Computed values

* gas-phase reaction In(NEtMe)3 + H2O → In(NEtMe)2(OH) + HNEtMe: PBE0-D3(BJ) modulus of the imaginary harmonic frequency of the transition structure 547 1/cm, internuclear distance of the partially broken O-H bond in the activated complex 1.122 Å, internuclear distance of the partially broken In-N bond in the activated complex 2.162 Å, forming N-H bond length in the transition state 1.429 Å, forming In-O bond length in the transition state 2.280 Å
* gas-phase reaction TiCl3(NEt2) → TiCl3(NHEt) + C2H4: PBE0-D3(BJ) modulus of the imaginary harmonic frequency of the transition structure 1567 1/cm, internuclear distance of the partially broken C-H bond in the activated complex 1.276 Å, internuclear distance of the partially broken N-C bond in the activated complex 2.298 Å, forming N-H bond length in the transition state 1.554 Å
* gas-phase reaction TiCl3(NHMe) → TiHCl3 + HN=CH2: PBE0-D3(BJ) modulus of the imaginary harmonic frequency of the transition structure 255 1/cm, internuclear distance of the partially broken C-H bond in the activated complex 2.104 Å, internuclear distance of the partially broken Ti-N bond in the activated complex 2.212 Å, forming Ti-H bond length in the transition state 1.697 Å
* the gas-phase reaction GeH3(NCO) → GeH2 + HNCO: PBE0-D3(BJ) modulus of the imaginary harmonic frequency of the transition structure 1343 1/cm, internuclear distance of the partially broken Ge-H bond in the activated complex 1.643 Å, internuclear distance of the partially broken Ge-N bond in the activated complex 2.122 Å, forming N-H bond length in the transition state 1.363 Å
* gas-phase reaction Ru(allyl)2(CO)2 + H2 → Ru(allyl)H(CO)2 + propene: PBE0-D3(BJ) modulus of the imaginary harmonic frequency of the transition structure 941 1/cm, TS H-H distance (bond cleaved) 1.063 Å, internuclear distance of the partially broken Ru-C bond in the activated complex 2.286 Å, forming C-H bond length in the transition state 1.579 Å, forming Ru-H bond length in the transition state 1.675 Å
* gas-phase reaction Lu(OiPr)3 → LuH(OiPr)2 + Me2CO: PBE0-D3(BJ) modulus of the imaginary harmonic frequency of the transition structure 125 1/cm, internuclear distance of the partially broken C-H bond in the activated complex 2.512 Å, internuclear distance of the partially broken Lu-O bond in the activated complex 2.246 Å, forming Lu-H bond length in the transition state 2.000 Å
* gas-phase reaction Ta(NtBu)(NEt2)3 + H2 → Ta(NtBu)H(NEt2)2 + HNEt2: PBE0-D3(BJ) modulus of the imaginary harmonic frequency of the transition structure 1117 1/cm, TS H-H distance (bond cleaved) 0.991 Å, internuclear distance of the partially broken Ta-N bond in the activated complex 2.148 Å, forming N-H bond length in the transition state 1.363 Å, forming Ta-H bond length in the transition state 2.061 Å
* the gas-phase reaction SiMe2(OMe)2 + NH3 → SiMe(NH2)(OMe)2 + CH4: PBE0-D3(BJ) modulus of the imaginary harmonic frequency of the transition structure 1067 1/cm, internuclear distance of the partially broken N-H bond in the activated complex 1.152 Å, internuclear distance of the partially broken Si-C bond in the activated complex 2.464 Å, forming C-H bond length in the transition state 1.567 Å, forming Si-N bond length in the transition state 1.858 Å
* gas-phase reaction TiEt4 + NH3 → TiEt3(NH2) + C2H6: PBE0-D3(BJ) modulus of the imaginary harmonic frequency of the transition structure 1338 1/cm, internuclear distance of the partially broken N-H bond in the activated complex 1.274 Å, internuclear distance of the partially broken Ti-C bond in the activated complex 2.373 Å, forming C-H bond length in the transition state 1.442 Å, forming Ti-N bond length in the transition state 2.094 Å
* the gas-phase reaction SiH3Cl → SiH2 + HCl: ωB97M-V modulus of the imaginary harmonic frequency of the transition structure 752 1/cm, internuclear distance of the partially broken Si-H bond in the activated complex 1.762 Å, internuclear distance of the partially broken Si-Cl bond in the activated complex 2.524 Å, forming Cl-H bond length in the transition state 1.447 Å
* gas-phase reaction TeH(OH) → Te + H2O: PBE0-D3(BJ) modulus of the imaginary harmonic frequency of the transition structure 1492 1/cm, internuclear distance of the partially broken Te-H bond in the activated complex 1.757 Å, internuclear distance of the partially broken Te-O bond in the activated complex 2.159 Å, forming O-H bond length in the transition state 1.392 Å
* gas-phase reaction ZrMe4 + NH3 → ZrMe3(NH2) + CH4: PBE0-D3(BJ) modulus of the imaginary harmonic frequency of the transition structure 1347 1/cm, internuclear distance of the partially broken N-H bond in the activated complex 1.306 Å, internuclear distance of the partially broken Zr-C bond in the activated complex 2.494 Å, forming C-H bond length in the transition state 1.423 Å, forming Zr-N bond length in the transition state 2.218 Å
* the gas-phase reaction CaCp2 + H2O → CaCp(OH) + CpH: PBE0-D3(BJ) modulus of the imaginary harmonic frequency of the transition structure 708 1/cm, internuclear distance of the partially broken O-H bond in the activated complex 1.427 Å, internuclear distance of the partially broken Ca-C bond in the activated complex 2.899 Å, forming C-H bond length in the transition state 1.268 Å, forming Ca-O bond length in the transition state 2.139 Å
* gas-phase reaction IrBr3 + NH3 → IrBr2(NH2) + HBr: PBE0-D3(BJ) (remark: a ground state's spin is unsure) modulus of the imaginary harmonic frequency of the transition structure 502 1/cm, internuclear distance of the partially broken N-H bond in the activated complex 1.901 Å, internuclear distance of the partially broken Ir-Br bond in the activated complex 2.543 Å, forming Br-H bond length in the transition state 1.479 Å, forming Ir-N bond length in the transition state 1.951 Å
* gas-phase reaction GaMe3 + HF → GaMe2F + CH4: PBE0-D3(BJ) modulus of the imaginary harmonic frequency of the transition structure 866 1/cm, internuclear distance of the partially broken F-H bond in the activated complex 1.118 Å, internuclear distance of the partially broken Ga-C bond in the activated complex 2.155 Å, forming C-H bond length in the transition state 1.462 Å, forming Ga-F bond length in the transition state 2.088 Å
* gas-phase reaction SnH3(OEt) → SnH3(OH) + C2H4: PBE0-D3(BJ) modulus of the imaginary harmonic frequency of the transition structure 1596 1/cm, internuclear distance of the partially broken C-H bond in the activated complex 1.531 Å, internuclear distance of the partially broken O-C bond in the activated complex 1.719 Å, forming O-H bond length in the transition state 1.153 Å
* gas-phase reaction InMe2(NiPr2) → InMe2(NHiPr) + propene: PBE0-D3(BJ) modulus of the imaginary harmonic frequency of the transition structure 966 1/cm, internuclear distance of the partially broken C-H bond in the activated complex 1.696 Å, internuclear distance of the partially broken N-C bond in the activated complex 1.562 Å, forming N-H bond length in the transition state 1.143 Å
* gas-phase reaction NbCl5 + H2O → NbCl4(OH) + HCl: PBE0-D3(BJ) modulus of the imaginary harmonic frequency of the transition structure 545 1/cm, internuclear distance of the partially broken O-H bond in the activated complex 1.396 Å, internuclear distance of the partially broken Nb-Cl bond in the activated complex 2.791 Å, forming Cl-H bond length in the transition state 1.423 Å, forming Nb-O bond length in the transition state 2.025 Å
* gas-phase reaction Si(OtBu)4 + HF → SiF(OtBu)3 + tBuOH: PBE0-D3(BJ) modulus of the imaginary harmonic frequency of the transition structure 344 1/cm, internuclear distance of the partially broken F-H bond in the activated complex 1.313 Å, internuclear distance of the partially broken Si-O bond in the activated complex 1.780 Å, forming O-H bond length in the transition state 1.060 Å, forming Si-F bond length in the transition state 2.082 Å
* gas-phase reaction SiHMe(OEt)2 → Si(OEt)2 + CH4: PBE0-D3(BJ) modulus of the imaginary harmonic frequency of the transition structure 1379 1/cm, internuclear distance of the partially broken Si-H bond in the activated complex 1.495 Å, internuclear distance of the partially broken Si-C bond in the activated complex 2.176 Å, forming C-H bond length in the transition state 1.583 Å
* the gas-phase reaction Hf(NMe2)4 + H2S → Hf(NMe2)3(SH) + HNMe2: PBE0-D3(BJ) modulus of the imaginary harmonic frequency of the transition structure 369 1/cm, internuclear distance of the partially broken S-H bond in the activated complex 1.488 Å, internuclear distance of the partially broken Hf-N bond in the activated complex 2.122 Å, forming N-H bond length in the transition state 1.553 Å, forming Hf-S bond length in the transition state 3.087 Å
* the gas-phase reaction SiH2Cl2 + H2O → SiH2Cl(OH) + HCl: PBE0-D3(BJ) modulus of the imaginary harmonic frequency of the transition structure 262 1/cm, internuclear distance of the partially broken O-H bond in the activated complex 1.078 Å, internuclear distance of the partially broken Si-Cl bond in the activated complex 2.570 Å, forming Cl-H bond length in the transition state 1.718 Å, forming Si-O bond length in the transition state 1.778 Å
* gas-phase reaction Cr(acac)3 + H2O → Cr(OH)(acac)2 + Hacac, acac: acetylacetonato: PBE0-D3(BJ) modulus of the imaginary harmonic frequency of the transition structure 618 1/cm, internuclear distance of the partially broken O-H bond in the activated complex 1.417 Å, internuclear distance of the partially broken Cr-O bond in the activated complex 2.113 Å, forming O-H bond length in the transition state 1.100 Å, forming Cr-O bond length in the transition state 1.919 Å
* gas-phase reaction TeH(iPr) → Te + C3H8: PBE0-D3(BJ) modulus of the imaginary harmonic frequency of the transition structure 994 1/cm, internuclear distance of the partially broken Te-H bond in the activated complex 1.704 Å, internuclear distance of the partially broken Te-C bond in the activated complex 2.491 Å, forming C-H bond length in the transition state 1.460 Å
* the gas-phase reaction Ga(OtBu)3 + H2S → Ga(OtBu)2(SH) + tBuOH: PBE0-D3(BJ) modulus of the imaginary harmonic frequency of the transition structure 522 1/cm, internuclear distance of the partially broken S-H bond in the activated complex 1.483 Å, internuclear distance of the partially broken Ga-O bond in the activated complex 1.872 Å, forming O-H bond length in the transition state 1.465 Å, forming Ga-S bond length in the transition state 2.492 Å
* the gas-phase reaction ZrEt(OMe)3 → ZrH(OMe)3 + C2H4: PBE0-D3(BJ) modulus of the imaginary harmonic frequency of the transition structure 310 1/cm, internuclear distance of the partially broken C-H bond in the activated complex 1.801 Å, internuclear distance of the partially broken Zr-C bond in the activated complex 2.550 Å, forming Zr-H bond length in the transition state 1.914 Å
* the gas-phase reaction V(NEt2)4 → VH(NEt2)3 + EtN=CHMe: PBE0-D3(BJ) modulus of the imaginary harmonic frequency of the transition structure 193 1/cm, internuclear distance of the partially broken C-H bond in the activated complex 1.884 Å, internuclear distance of the partially broken V-N bond in the activated complex 2.434 Å, forming V-H bond length in the transition state 1.716 Å
* gas-phase reaction SiH2(NHtBu)2 + H2O → SiH2(NHtBu)(OH) + tBuNH2: PBE0-D3(BJ) modulus of the imaginary harmonic frequency of the transition structure 1030 1/cm, internuclear distance of the partially broken O-H bond in the activated complex 1.268 Å, internuclear distance of the partially broken Si-N bond in the activated complex 1.867 Å, forming N-H bond length in the transition state 1.223 Å, forming Si-O bond length in the transition state 2.115 Å
* gas-phase reaction Zr(OMe)4 → ZrH(OMe)3 + HCHO: PBE0-D3(BJ) modulus of the imaginary harmonic frequency of the transition structure 227 1/cm, internuclear distance of the partially broken C-H bond in the activated complex 2.493 Å, internuclear distance of the partially broken Zr-O bond in the activated complex 2.558 Å, forming Zr-H bond length in the transition state 1.910 Å
* gas-phase reaction Rh(allyl)3 + NH3 → Rh(allyl)2(NH2) + propene: PBE0-D3(BJ) modulus of the imaginary harmonic frequency of the transition structure 1374 1/cm, internuclear distance of the partially broken N-H bond in the activated complex 1.373 Å, internuclear distance of the partially broken Rh-C bond in the activated complex 2.430 Å, forming C-H bond length in the transition state 1.350 Å, forming Rh-N bond length in the transition state 2.101 Å
* gas-phase reaction ZnHPh → Zn + C6H6: PBE0-D3(BJ) modulus of the imaginary harmonic frequency of the transition structure 420 1/cm, internuclear distance of the partially broken Zn-H bond in the activated complex 1.563 Å, internuclear distance of the partially broken Zn-C bond in the activated complex 2.292 Å, forming C-H bond length in the transition state 2.540 Å
* the gas-phase reaction Nb(NtBu)(OtBu)3 → Nb(NtBu)(OH)(OtBu)2 + Me2C=CH2: PBE0-D3(BJ) modulus of the imaginary harmonic frequency of the transition structure 1110 1/cm, internuclear distance of the partially broken C-H bond in the activated complex 1.206 Å, internuclear distance of the partially broken O-C bond in the activated complex 2.303 Å, forming O-H bond length in the transition state 1.522 Å